Q: What does r2SCAN give for Li2Sr2Ta3O10 [I4/mmm]?
A: The crystal density is 7.14 g/cm^3, the formation energy ΔEcp relative to the most competing phases is 15 meV atom⁻¹, the cohesive energy per atom is 6.55 eV atom⁻¹ and the N(EF) is 0.20 per eV per atom.

Task: estimate the r2SCAN result for Ni4SiP [P4/mmm].
Answer: crystal density 6.81 g/cm^3, formation energy ΔEcp relative to the most competing phases 74 meV atom⁻¹, cohesive energy per atom 4.90 eV atom⁻¹ and N(EF) 0.76 per eV per atom